crystal & symmetry & case & functional & average electron effective mass [m_e] \\
\hline
SnGeSi2O8 & Pm & +1.6% uniaxial strain along [001] & r²SCAN & 0.36 \\
strontium hafnate & Imma & - & rev-vdW-DF2 & 0.55 \\